First-principles data

At the binary-encounter-Bethe (BEB) theory on G0W0 levels//ωB97X-D3(BJ) level, gaseous SbH2Br (name: bromodihydridoantimony) (remark: this method missed its lab check) shows a peak total electron-impact ionisation cross-section of 10.2 Å².
At the binary-encounter-Bethe (BEB) theory on G0W0 levels//ωB97X-D3(BJ) level, gaseous ZrH3Cl (name: chlorotrihydridozirconium) (remark: not checked against measurements) shows a total electron ionization cross section at 12 eV of 0.228 Å², a total electron ionization cross section at 15 eV of 1.90 Å², a total electron ionization cross section at 20 eV of 4.51 Å², a total electron ionization cross section at 30 eV of 7.46 Å², a total electron ionization cross section at 50 eV of 9.41 Å² and a total electron ionization cross section at 70 eV of 9.63 Å².
At the r2SCAN on HSE06 geometries level, the B-vacancy pair (B_Al–V_Al) in AlN (charge -1, spin 1, about C1 symmetry, nucleus: B with 4 N at 1.59 to 1.66 Å, part of the defect, 1.59 Å from the atom with the most spin) shows a ¹¹B nuclear quadrupole coupling eQV_zz/h of -0.39 MHz and a net spin within the atom's Voronoi cell of -0.016 electrons.
At the optB88-vdW//rev-vdW-DF2 level, CH3O adsorbed on Ru(10-15) precovered with 1.2 dmbd per nm² (1.69 nm² cell, dmbd: 2,3-dimethylbutadiene) (remark: the same calculation in rev-vdW-DF2 missed its lab check on clean surfaces; the clean surface's cell may differ in width) shows an E_ads − E_ads(clean surface), positive if weaker of -0.05 eV.